N on O's site next to N on O's site in bixbyite In2O3 (space group Ia-3) (charge +3, spin 1/2, about C1 symmetry, nucleus: In with 4 O at 2.06 to 2.12 Å and 2 N at 2.34 to 2.40 Å, 2.4 Å from the atom with the most spin) was studied in DFT-HSE06 (remark: the isotropic part lacks core polarization), where its smallest-magnitude principal value of the ¹¹⁵In hyperfine tensor equals -23.3 MHz, its A(¹¹⁵In) principal value (second largest in magnitude) equals -38.5 MHz and its A(¹¹⁵In) principal value (largest in magnitude) equals -42.9 MHz.
Within LAK on r2SCAN geometries, an In atom (with a share of the trapped electrons; neighbours O at 2.18, 2.19, 2.22, 2.25 and 2.48 Å; nearest metal In at 2.94 Å; 2.75 Å from the defect) at interstitial H (charge -1; as a hydroxyl; nearest metals Zn at 2.3 Å, Ga at 2.4 Å, Zn at 2.6 Å, Ga at 2.7 Å and Zn at 2.7 Å) in glassy InGaZnO4 (remark: such values missed their lab check, which had only other elements; a learned potential made the glass; the structure isn't a minimum in HSE06; it may ionize in a larger cell; metals trap two of the electrons, and in HSE06 such forms are almost never as stable as charge +1; includes a lasting rearrangement of the glass) is found to have a quadrupole coupling constant C_Q of ¹¹⁵In of 179 MHz and an electric field gradient asymmetry parameter of 0.68.
Within r2SCAN on r2SCAN+rVV10 geometries, a surface Al atom (bonded to 6 Ni and 4 Al, and to O of the adsorbate; 0.1 Å above the adsorbate-free surface's top heavy atom; one of 2 alike) beside intact adsorbed W(CO)6 on bare NiAl (110) substrate (coverage 1.08 per nm²) (remark: at best metastable, as a reacted form is lower) is found to have an Al Bader charge (ground state) of 1.83 e and a Bader charge of Al with the core hole (hole charge included) of 0.48 e.
one Ne atom on free-standing monolayer h-BN with a ten-atom hole (two fused rings) whose 8 rim atoms each carry one H (the relaxed defect's two sides differ, and one is called the upper) was studied in transition-state theory on rev-vdW-DF2 on r2SCAN+rVV10 geometries (remark: not checked against measurements; rough, by a factor of ten or more; no tunnelling), where its common logarithm of the passage rate in s⁻¹ through one opening from gas at 1 bar and 25 °C equals 5.7 and its common logarithm of the passage rate in s⁻¹ through one opening from gas at 1 bar and 400 °C equals 6.3.
Within optB88-vdW//r2SCAN+rVV10, the reaction [C2H3O2]* + AlMe3 → Me* + [C2H3O2]AlMe2* (AlMe3 = trimethylaluminium) at a full inhibitor layer of acetic acid (bound by AcOH → C2H3O2* + ½ H2; 7.6 per nm²) on pristine Ru(0001) (1.57 nm² cell) (remark: not checked against measurements) is found to have an E_TS relative to the separated reactants of 0.96 eV and a ΔE‡ (from the adsorbed state) of 1.74 eV.
I ligand loss on Al/Sc-terminated Al3Sc(111) (Al(CH3CH(CH2)CH3)I2* → Al(CH3CH(CH2)CH3)I* + I*) was studied in harmonic transition-state theory on rev-vdW-DF2 (remark: this method missed its lab check on barriers), where its log10 k_fwd (s⁻¹) at 200 °C equals 11.2, its log10 k_fwd (s⁻¹) at 300 °C equals 11.4, its log10 k_fwd (s⁻¹) at 400 °C equals 11.5, its log₁₀(k_−1/s⁻¹), reverse step, per site with θ = 1 for each reacting adsorbate, T = 300 °C equals 10.2 and its log10 of the reactive sticking coefficient at 300 °C equals 0.0.
Within DFT-PBEsol, interstitial O at the coincidence interface of tetragonal MoSi2(110) with bcc Ta(110) (one solute atom per 1.06 nm², matched at 3:7 surface cells, rotated by 24.7°, Ta strained by 1.4% and -3.1%) (remark: the same calculation in r2SCAN missed its lab check; an idealized interface, with no sites tried inside the Ta; the conductor would break within itself first) is found to have a ΔW_sep per solute atom (Rice-Wang), solute on the MoSi2 fracture surface, negative for embrittlement of 0.31 eV.
Within r2SCAN + Boltzmann transport, C54-TiSi2 (with a the shortest axis and c the longest) (remark: this method missed its lab check) is found to have an electrical resistivity due to phonon scattering at 295 K, current along a of 10.2 μΩ cm, a phonon-limited electrical resistivity along b at 295 K of 11.3 μΩ cm, a c-axis phonon-limited resistivity at 295 K of 11.6 μΩ cm and a ρ_ph,avg at 295 K (average over directions) of 11.0 μΩ cm.
Within DFT-r2SCAN, an O atom (bonded to 4 In; to 3 In without the defect; 2.99 Å from the defect) at interstitial H (charge -1; as a hydroxyl; nearest metals In at 2.6 Å, In at 2.6 Å, In at 2.6 Å, In at 2.7 Å and In at 3.4 Å) in a-InGaZnO (In:Ga:Zn = 10:1:1) (remark: such values missed their lab check; a learned potential made the glass; it may ionize in a larger cell; metals trap two of the electrons, and in HSE06 such forms are almost never as stable as charge +1) is found to have a C_Q (e²qQ/h) of ¹⁷O of -3.16 MHz and an electric field gradient asymmetry parameter of 0.57.
An N atom (in C12H34N4Zr; bonded to H, 2 C and Zr) of reacted Zr(NEtMe)4 (turned into C12H34N4Zr (with H2 from the slab, on O)) on (101) surface of α-cristobalite SiO2 with a single-silanol density of 4.9 nm⁻² (coverage 0.61 per nm²) was studied in r2SCAN on r2SCAN+rVV10 geometries (remark: other products may be lower), where its N Bader charge (ground state) equals -1.19 e, its Bader charge of N with the core hole (hole charge included) equals -1.23 e and its core-hole-induced increase in the adsorbate's Bader electron count (overestimates CT) equals 0.08.
Within r2SCAN+rVV10, the reaction HfCp(NMe2)3 → C11H22HfN3* + H* (by C-H scission; HfCp(NMe2)3 = (cyclopentadienyl)tris(dimethylamido)hafnium) at a full inhibitor layer of HCOOH (bound by HCOOH → CHO2* + ½ H2; 6.7 per nm²), less one molecule per cell, on pristine Cu(111) (1.48 nm² cell) is found to have a reacting C-H distance at the transition state of 1.47 Å, a reacting H-Cu distance at the transition state of 1.97 Å and a reacting C-Cu distance at the transition state of 3.23 Å.
Within optB88-vdW//rev-vdW-DF2, the reaction Ni(acac)2* → Ni(acac)* + acac* on Ni/Si-terminated NiSi(111) (acac: acetylacetonate) (remark: the same calculation in rev-vdW-DF2 missed its lab check; an adsorbed state has a lower form, perhaps behind a barrier; DFT didn't follow the whole path) is found to have a barrier height from the adsorbed reactant to the transition state of 0.07 eV.